* SiBr₄ on the Ru(0001) surface covered by one monolayer of H occupying fcc threefold hollows, coverage 0.99 per nm², intact: r2SCAN+rVV10 shortest nonbonded distance from adsorbate Br to surface Ru 3.98 Å, largest change in Br-Si bond length on adsorption 0.002 Å